{"compound": "monoclinic ordered AgGa₁.₅Al₁.₅", "space_group": "C2/m, No. 12", "method": "r²SCAN", "permittivity at 633 nm (ε1)": -31, "permittivity at 633 nm (ε2)": 27}
{"compound": "monoclinic MnCaTlCl₅", "space_group": "C2/c, No. 15", "method": "r2SCAN+U+rVV10 shifted to the HSE06 gap", "refractive index at long wavelengths": 1.76, "electronic permittivity": 3.10, "refractive index at 589 nm": 1.79, "birefringence at long wavelengths": 0.035, "birefringence at 589 nm": 0.038, "Abbe number": 33}
{"compound": "orthorhombic Pt₃PdNb₂", "space_group": "Pmm2, No. 25", "method": "r²SCAN", "bulk modulus [GPa]": 250}
{"compound": "monoclinic Sn₅Mg", "space_group": "C2/m, No. 12", "method": "r²SCAN", "states at Fermi level with spin-orbit coupling [per eV per atom]": 0.51}